1. monoclinic ZnScInSe4 (space group C2/c): r2SCAN+rVV10 theoretical density 5.01 g/cc, E_hull (compound itself excluded from the hull) 12 meV per atom, crystal binding energy relative to isolated atoms 3.94 eV atom⁻¹
2. Tl4TiO4 (space group P21/m): DFT (r2SCAN) theoretical density 7.84 g/cc, E_hull (compound itself excluded from the hull) 12 meV per atom, crystal binding energy relative to isolated atoms 4.30 eV atom⁻¹
3. Ti5N4 (space group I4/m), no spin: DFT (r2SCAN) theoretical density 5.19 g/cc, crystal binding energy relative to isolated atoms 6.54 eV atom⁻¹, density of states at the Fermi energy 0.591 per eV per atom
4. Ni2Fe3AlO8 (space group Imma): r2SCAN+U theoretical density 5.11 g/cc
5. orthorhombic Ca4Nd4Cu3Al2O16 (space group Cmcm): DFT (r2SCAN) theoretical density 5.92 g/cc, E_hull (compound itself excluded from the hull) 33 meV per atom, density of states at the Fermi energy 0.00 per eV per atom
6. tetragonal ZrTa2Zn (space group P4/mmm): DFT (r2SCAN) theoretical density 11.82 g/cc, E_hull (compound itself excluded from the hull) 125 meV per atom, crystal binding energy relative to isolated atoms 5.81 eV atom⁻¹, density of states at the Fermi energy 0.90 per eV per atom
7. monoclinic Cu2RuS3 (space group C2/m): r2SCAN+rVV10 theoretical density 5.70 g/cc, E_hull (compound itself excluded from the hull) 258 meV per atom, crystal binding energy relative to isolated atoms 4.25 eV atom⁻¹, density of states at the Fermi energy 0.30 per eV per atom
8. CuCo3O4 (space group C2): r2SCAN+U theoretical density 6.51 g/cc
9. Cu2Mg2O3 (space group P222), no spin: DFT (r2SCAN) theoretical density 4.89 g/cc, crystal binding energy relative to isolated atoms 4.68 eV atom⁻¹
10. monoclinic Pt3AgO (space group P2/m): DFT (r2SCAN) theoretical density 16.15 g/cc, E_hull (compound itself excluded from the hull) 65 meV per atom, crystal binding energy relative to isolated atoms 4.72 eV atom⁻¹, density of states at the Fermi energy 0.75 per eV per atom
11. AgAu(OH)2 (space group C2): r2SCAN+rVV10 theoretical density 7.99 g/cc, E_hull (compound itself excluded from the hull) 126 meV per atom, crystal binding energy relative to isolated atoms 3.39 eV atom⁻¹
12. orthorhombic Fe2Pd3CuAl6 (space group Immm): DFT (r2SCAN) theoretical density 6.78 g/cc, E_hull (compound itself excluded from the hull) 31 meV per atom, crystal binding energy relative to isolated atoms 4.48 eV atom⁻¹, density of states at the Fermi energy 0.33 per eV per atom
13. tetragonal Zr10O14N2Se3 (space group I-4m2): r2SCAN+rVV10 theoretical density 6.14 g/cc, E_hull (compound itself excluded from the hull) 86 meV per atom, crystal binding energy relative to isolated atoms 7.21 eV atom⁻¹
14. tetragonal Ca2PbTe3 (space group I4/mmm): r2SCAN+rVV10 theoretical density 5.64 g/cc, E_hull (compound itself excluded from the hull) 11 meV per atom, crystal binding energy relative to isolated atoms 3.94 eV atom⁻¹
15. orthorhombic Ag2AlSn3Ge3 (space group Cmcm), no spin: DFT (r2SCAN) theoretical density 6.05 g/cc, crystal binding energy relative to isolated atoms 3.39 eV atom⁻¹, density of states at the Fermi energy 0.117 per eV per atom
16. triclinic ZrRuO4 (space group P-1): DFT (r2SCAN) theoretical density 6.43 g/cc, E_hull (compound itself excluded from the hull) 62 meV per atom, crystal binding energy relative to isolated atoms 6.30 eV atom⁻¹, density of states at the Fermi energy 0.22 per eV per atom
17. Mg2ZrO3 (space group P-4m2): DFT (r2SCAN) theoretical density 4.85 g/cc, E_hull (compound itself excluded from the hull) 59 meV per atom, crystal binding energy relative to isolated atoms 5.83 eV atom⁻¹, density of states at the Fermi energy 0.12 per eV per atom
18. triclinic CoRuWTe6 (space group P-1): r2SCAN+rVV10 theoretical density 8.90 g/cc, E_hull (compound itself excluded from the hull) 72 meV per atom, crystal binding energy relative to isolated atoms 4.07 eV atom⁻¹, density of states at the Fermi energy 0.19 per eV per atom
19. Pd2SnS12 (space group P-1): r2SCAN+rVV10 theoretical density 3.44 g/cc, E_hull (compound itself excluded from the hull) 64 meV per atom, crystal binding energy relative to isolated atoms 3.46 eV atom⁻¹
20. trigonal TiPd3Zn2 (space group P-3m1): DFT (r2SCAN) theoretical density 9.52 g/cc, E_hull (compound itself excluded from the hull) 63 meV per atom, crystal binding energy relative to isolated atoms 3.88 eV atom⁻¹, density of states at the Fermi energy 0.68 per eV per atom
21. triclinic Mo9Si (space group P-1): DFT (r2SCAN) theoretical density 9.66 g/cc, E_hull (compound itself excluded from the hull) 130 meV per atom, crystal binding energy relative to isolated atoms 5.54 eV atom⁻¹, density of states at the Fermi energy 0.57 per eV per atom
22. orthorhombic ZrTi2Co (space group Cmcm): DFT (r2SCAN) theoretical density 6.09 g/cc, E_hull (compound itself excluded from the hull) 45 meV per atom, crystal binding energy relative to isolated atoms 5.10 eV atom⁻¹, density of states at the Fermi energy 0.90 per eV per atom
23. cubic LiCa4B3N6 (space group Im-3m): DFT (r2SCAN) theoretical density 2.65 g/cc, E_hull (compound itself excluded from the hull) -41 meV per atom, crystal binding energy relative to isolated atoms 5.43 eV atom⁻¹ [experimental value: density = 2.626 g/cm³ (cubic, X-ray density)]
24. La2TbTiO6 (space group P21/c): r2SCAN+U theoretical density 6.82 g/cc, E_hull (compound itself excluded from the hull) 39 meV per atom